Cl6 In1 V1 Zn1 in C2, monoclinic by r2SCAN+U+rVV10 => electron effective mass m* 2.10 m₀
monoclinic lutetium oxide by r²SCAN => electron effective mass m* 0.99 m₀
CdF4 in C2/m by r2SCAN+rVV10 => electron effective mass m* 2.80 m₀
H6 O1 Si2 in P2_12_12_1, orthorhombic by r2SCAN+rVV10 => electron effective mass m* 0.88 m₀
K5TlF6 in C2/m by r²SCAN => electron effective mass m* 1.10 m₀
Ba1 Ga1 O1 P1 in P3m1, trigonal by r²SCAN => electron effective mass m* 0.30 m₀
BiSe2 in C2/m by r2SCAN+rVV10 => electron effective mass m* 0.30 m₀
C14H16N2O in P-1, triclinic by r2SCAN+rVV10 => electron effective mass m* 11.00 m₀